r2SCAN on HSE06 geometries run on h-BN (P63/mmc), C on N's site next to Mg on B's site, at the measured lattice, charge +1, spin 1/2, about Cs symmetry finished: sum of B atomic spin populations = 0.01 electrons, sum of C atomic spin populations = -0.09 electrons, sum of Mg atomic spin populations = 0.01 electrons, sum of N atomic spin populations = 1.06 electrons